First-principles data

Compound; Symmetry; Case; Method; Remark; Result
tetragonal AgPt5; P4/mmm; -; HSE06 hybrid DFT; -; mean density of states in a window of roughly ±0.2 eV centred on EF 0.900 states/eV per atom
orthorhombic TiPdZn2; Pmmn; -; vdW-DF-C09; -; mean density of states in a window of roughly ±0.2 eV centred on EF 0.512 states/eV per atom
Ba3LaO4; C2/m; -3% biaxial strain in the (001) plane; DFT-LDA; -; mean density of states in a window of roughly ±0.2 eV centred on EF 0.225 states/eV per atom
hexagonal TaRu3; P63/mmc; -; AM05; -; mean density of states in a window of roughly ±0.2 eV centred on EF 1.222 states/eV per atom
orthorhombic WAlS4; Cmmm; sheared by +5.4% between the [100] and [001] axes; DFT-LDA; -; "mean density of states in a window of roughly ±0.2 eV centred on EF 0.603 states/eV per atom; strain energy 11.59 meV per atom; shearing stress 3.716 GPa"
orthorhombic Ga4NAs3; Amm2; -; mBEEF; -; mean density of states in a window of roughly ±0.2 eV centred on EF 0.090 states/eV per atom
TiIr; Cmcm; on the lattice of VIr; r2SCAN+SOC; -; mean density of states in a window of roughly ±0.2 eV centred on EF 0.716 states/eV per atom
orthorhombic V5Au; Cmmm; -; r2SCAN meta-GGA; -; "mean density of states in a window of roughly ±0.2 eV centred on EF 0.874 states/eV per atom; isotropically averaged Drude plasma energy 3.771 eV; ρ0λ averaged over transport directions 11.49 10⁻¹⁶ Ω m²"
tetragonal TiCuSi2; P4/nmm; -; DFT-LDA; -; mean density of states in a window of roughly ±0.2 eV centred on EF 0.493 states/eV per atom
Ni6Ge2Si; P-62m; +2% biaxial strain in the (0001) plane, other dimensions held; HSE06 hybrid DFT; -; mean density of states in a window of roughly ±0.2 eV centred on EF 0.210 states/eV per atom
HfZr2WN4; P2/m; -; HSE06 hybrid DFT; -; mean density of states in a window of roughly ±0.2 eV centred on EF 0.228 states/eV per atom
monoclinic TaNb3CN; Cm; same cell size and shape as TaMo3CN; OFR2; -; mean density of states in a window of roughly ±0.2 eV centred on EF 0.634 states/eV per atom
monoclinic Pb7Sn3; C2/m; same cell size and shape as In7Sn3; r2SCAN meta-GGA; doubtful; mean density of states in a window of roughly ±0.2 eV centred on EF 0.418 states/eV per atom
Sn2In2Te5; Cm; -; r2SCAN meta-GGA; -; mean density of states in a window of roughly ±0.2 eV centred on EF 0.297 states/eV per atom
L12 TiPt3; Pm-3m; at 4 GPa; r2SCAN+rVV10; -; "mean density of states in a window of roughly ±0.2 eV centred on EF 0.353 states/eV per atom; average band velocity magnitude at EF 2.895 10⁵ m/s"
Ti4MoWC4; Pm; -; r2SCAN+rVV10; -; mean density of states in a window of roughly ±0.2 eV centred on EF 0.275 states/eV per atom
tetragonal CdY2Ag; P4/mmm; -1.2% biaxial strain parallel to (001); DFT (PBEsol); -; "mean density of states in a window of roughly ±0.2 eV centred on EF 1.010 states/eV per atom; average band velocity magnitude at EF 2.813 10⁵ m/s; strain energy 1.795 meV per atom; average in-plane stress (σxx + σyy)/2 (tensile > 0) -0.596 GPa"
rhombohedral Ta3Mo4; R3m; -; DFT (PBEsol); -; "mean density of states in a window of roughly ±0.2 eV centred on EF 0.512 states/eV per atom; Hill shear modulus 103.7 GPa; Young's modulus E in the Hill approximation 273.4 GPa; elastic constant C11 383.0 GPa; elastic constant C12 176.2 GPa; elastic constant C13 196.0 GPa"
rhombohedral CaTaN2; R-3m; -; HSE06 hybrid DFT; -; "mean density of states in a window of roughly ±0.2 eV centred on EF 0.257 states/eV per atom; average band velocity magnitude at EF 7.162 10⁵ m/s; Hill shear modulus 162.8 GPa; Young's modulus E in the Hill approximation 390.8 GPa; elastic constant C11 452.6 GPa; elastic constant C12 102.7 GPa"
cubic Pt3Al; Fm-3m; same cell size and shape as Cu3Al; rev-vdW-DF2; -; "mean density of states in a window of roughly ±0.2 eV centred on EF 0.485 states/eV per atom; average band velocity magnitude at EF 4.615 10⁵ m/s"
tetragonal CaTi2Ir2; I4/mmm; -; r2SCAN meta-GGA; -; "mean density of states in a window of roughly ±0.2 eV centred on EF 0.780 states/eV per atom; isotropically averaged Drude plasma energy 3.412 eV; basal-plane Drude plasma energy ħω_p 3.231 eV; intraband plasma energy for polarisation parallel to the c axis 3.748 eV; ρ0λ averaged over transport directions 15.43 10⁻¹⁶ Ω m²; in-plane ρλ product 16.61 10⁻¹⁶ Ω m²"
hexagonal SnSi3; P-6m2; -; r2SCAN meta-GGA; -; mean density of states in a window of roughly ±0.2 eV centred on EF 0.096 states/eV per atom
tetragonal SrAgO2; P4/mmm; +1.6% strain applied along the [001] axis; HISS; -; "mean density of states in a window of roughly ±0.2 eV centred on EF 0.120 states/eV per atom; strain energy 1.627 meV per atom; stress along the uniaxial loading direction (positive for tension) 2.272 GPa"
Ti2IrSi5; C222; -; HSE06 hybrid DFT; -; mean density of states in a window of roughly ±0.2 eV centred on EF 0.359 states/eV per atom
tetragonal LaMg6Al2; P4/mmm; -; PBEsol+D3(BJ); doubtful; mean density of states in a window of roughly ±0.2 eV centred on EF 0.385 states/eV per atom
Ti2Cu3Ga; P4/mmm; on the lattice of Ti2Ru3Ga; r2SCAN meta-GGA; doubtful; mean density of states in a window of roughly ±0.2 eV centred on EF 0.487 states/eV per atom
NiSi; Pmmn; +1.5% shear strain between [010] and [100]; AM05; -; "mean density of states in a window of roughly ±0.2 eV centred on EF 0.280 states/eV per atom; average band velocity magnitude at EF 5.746 10⁵ m/s"
hexagonal Al7Sb; P-6m2; -; DFT-LDA; -; mean density of states in a window of roughly ±0.2 eV centred on EF 0.491 states/eV per atom
orthorhombic Sc4CS3; Cmmm; -; HSE06 hybrid DFT; -; "mean density of states in a window of roughly ±0.2 eV centred on EF 0.248 states/eV per atom; Hill shear modulus 84.41 GPa; Young's modulus E in the Hill approximation 203.9 GPa; Poisson's ratio from the Hill-averaged bulk and shear moduli 0.208; polycrystalline longitudinal sound velocity 7.916 km/s; vt (polycrystal) 4.808 km/s"
orthorhombic Zr2Ru3GeSi3; Amm2; -; HSE12; -; mean density of states in a window of roughly ±0.2 eV centred on EF 0.277 states/eV per atom
Ga2Al2N3P; P3m1; +2.4% uniaxial strain along [1-100]; AM05; -; mean density of states in a window of roughly ±0.2 eV centred on EF 0.053 states/eV per atom
tetragonal RuPb2; I4/mcm; at a pressure of 6 GPa; r2SCAN+SOC; -; mean density of states in a window of roughly ±0.2 eV centred on EF 0.765 states/eV per atom